We ran HSE06 on CuMg5Sn11TaO30 in Cm, #8 and found that its crystal density is 5.73 g/cc and its energy above the lowest-energy combination of other phases is 79 meV/atom.

We ran r2SCAN+rVV10 on NaLiCdSiSe4 in Pc, #7 and found that its G is 9 GPa and its Young's modulus is 25 GPa.

We ran r2SCAN on a (100)-oriented surface of nickel copper germanide NiCu4Ge in P21/m, #11 (spin polarisation off) and found that its work function φ is 4.75 eV.

We ran r2SCAN on the cesium cobalt gallium antimonide CsCoGa4Sb2 in P4/mmm, #123 and found that its crystal density is 6.11 g/cc, its energy above the lowest-energy combination of other phases is 96 meV/atom, its cohesion energy is 2.96 eV per atom and its D(EF) is 0.44 per eV per atom.

When the (10-13) surface of ErPt2Ga in P63/mmc is calculated with r2SCAN, the work function φ is 3.96 eV.

We ran HSE06 on NaLiIn2Te4 in R-3m and found that its theoretical smallest direct band-gap energy Eg,dir is 0.71 eV and its theoretical E_gap with SO coupling is 0.22 eV.

We ran r2SCAN on the silver iron selenide AgFeSe2 in Pna21, #33 and found that its G is 13 GPa and its Young's modulus is 36 GPa.

When LaNiO2(O2) in P-1 is calculated with r2SCAN+U, the net magnetic moment μ is 0.00 μB per atom.

When the (111) surface of VMnFeSi in F-43m (no spin) is calculated with r2SCAN, the surface energy per unit area is 3.59 J/m2.

When Li16Ni4CrO4(PO4)7 in P1, #1 is calculated with r2SCAN+U, the bulk modulus B is 53 GPa.

When the rhodium copper zinc antimonide RhCuZn2Sb2 in I-42d, #122 is calculated with RPBE (remark: relaxed again to a volume 8% larger than its try's), the H adsorption energy (RPBE) is -0.08 eV.

When the lanthanum platinum iridium oxide La16PtIr15O48 in P-1, #2 is calculated with r2SCAN, the G is 54 GPa and the Young's modulus is 149 GPa.